Simulation summary

According to DFT-r2SCAN, Sr2SnTiO6 (space group P4/mmm) (started as P4mm) has a formation energy per atom of -2.98 eV atom⁻¹. According to DFT-PBEsol, CaZn2Ga2 (space group P4/nmm) (remark: doubtful: it includes the strain energy of another functional's geometry) has a formation energy per atom of -0.35 eV atom⁻¹. According to DFT-PBE, HfZrV2O8 (space group P422) (remark: doubtful: it includes the strain energy of another functional's geometry) has a formation energy per atom of -2.87 eV atom⁻¹. According to MACE-MPA-0 (machine-learned potential), GaAlP2 (space group P-4m2) has a formation energy per atom of -0.53 eV atom⁻¹. In the lab, AgF2 (Pbca) shows a formation enthalpy of -370 kJ/mol (298 K). At the rVV10 level, alpha-AgF2 (space group Pbca) shows a formation energy per atom of -1.25 eV atom⁻¹. At the DFT-PBEsol level, GeBiSbSe4 (space group I-4m2) shows a formation energy per atom of -0.19 eV atom⁻¹. According to PBE+D3(BJ), CdSn2ZnO4 (space group Pmm2) (remark: doubtful: it includes the strain energy of another functional's geometry) has a formation energy per atom of -1.16 eV atom⁻¹. At the DFT-PBE level, MgSeO (space group R3) shows a formation energy per atom of -1.31 eV atom⁻¹. According to MACE-MPA-0 (machine-learned potential), Tl2Ga2SSe3 (space group P3m1) (remark: doubtful: it includes the strain energy of another functional's geometry) has a formation energy per atom of -0.34 eV atom⁻¹. According to DFT-PBEsol, Y2InGaS6 (space group P-6m2) has a formation energy per atom of -1.27 eV atom⁻¹. According to DFT-r2SCAN, Hf3NbC4 (space group Pm-3m) has a formation energy per atom of -1.04 eV atom⁻¹. According to DFT-PBE, RhCo (space group P-6m2) has a formation energy per atom of 0.05 eV atom⁻¹. According to WC, Sc2YN3 (space group I4/mmm) (remark: doubtful: it includes the strain energy of another functional's geometry) has a formation energy per atom of -2.20 eV atom⁻¹. According to DFT-PBE, CoP4 (space group Immm) has a formation energy per atom of 0.07 eV atom⁻¹. According to DFT-PBE, HfSnS4 (space group P21/c) has a formation energy per atom of -0.81 eV atom⁻¹. According to DFT (LDA), In3NPAs (space group P3m1) (remark: doubtful: it includes the strain energy of another functional's geometry) has a formation energy per atom of -0.01 eV atom⁻¹. At the PBE+D3 level, InGaAlAs3 (space group Cm) shows a formation energy per atom of -0.36 eV atom⁻¹. At the PET-OMat-S (machine-learned potential) level, GdInPb (space group P63/mmc) shows a formation energy per atom of -0.32 eV atom⁻¹. According to DFT-PBEsol, AlGaPAs (space group Cm) has a formation energy per atom of -0.42 eV atom⁻¹. When Ag3Sn (Pmmn) is measured, the formation enthalpy is -0.0433 eV/atom (ε, 298 K, nominal composition Ag0.744Sn0.256, tin solution calorimetry). At the DFT-PBE level, ε-Ag3Sn shows a formation energy per atom of -0.01 eV atom⁻¹. At the MACE-MPA-0 (machine-learned potential) level, Pb3ZrTi2O9 (space group Pmm2) (remark: doubtful: it relaxed to a cell whose proportions differ from the given one's by over 8%) shows a formation energy per atom of -2.51 eV atom⁻¹. At the DFT-PBE level, Mg2SSe (space group P-4m2) shows a formation energy per atom of -1.34 eV atom⁻¹. According to DFT (LDA), FeTaO2Se2 (space group Cmmm) (remark: not the ground state; doubtful: it includes the strain energy of another functional's geometry) has a formation energy per atom of -1.38 eV atom⁻¹. At the DFT (LDA) level, NbAlN2 (space group P-6) (remark: doubtful: it includes the strain energy of another functional's geometry) shows a formation energy per atom of -1.41 eV atom⁻¹. According to DFT (LDA), Fe2CO (space group R-3m) has a formation energy per atom of -0.43 eV atom⁻¹. At the DFT-r2SCAN level, Pd2Ni2GeSi3 (space group Pm) shows a formation energy per atom of -0.40 eV atom⁻¹. According to PET-OMat-S (machine-learned potential), GeSiCSn (space group P3m1) has a formation energy per atom of 0.41 eV atom⁻¹. At the PBE+U level, NaNi2F6 (space group P42nm) shows a formation energy per atom of -2.31 eV atom⁻¹. According to DFT (LDA), PdCo (space group R-3m) (remark: not the ground state; doubtful: it includes the strain energy of another functional's geometry) has a formation energy per atom of 0.19 eV atom⁻¹. According to DFT-PBEsol, Pb2ZrTiO6 (space group P4/mmm) (remark: doubtful: it includes the strain energy of another functional's geometry) has a formation energy per atom of -2.40 eV atom⁻¹. At the DFT-PBEsol level, Ta3Al5 (space group Pmmm) shows a formation energy per atom of -0.22 eV atom⁻¹. At the PET-OMat-S (machine-learned potential) level, NdSn2Pb (space group P4/mmm) shows a formation energy per atom of -0.45 eV atom⁻¹.